First-principles data

Calculations on one impact of a neutral 12 eV H atom on bare Si(100), with buckled dimers (p(2×2)) (incident along the normal, on a line that passes 1.79 Å from Si at the top and 0.84 Å from Si 1.4 Å below the top, slab at 0 K) with r2SCAN molecular dynamics (remark: not checked against measurements; the slab is thin for this impact; one trajectory, not a mean) yield an exit angle of the transmitted H (from the normal) of 34 degrees and a scattering angle of the transmitted H (from its incident direction) of 34 degrees.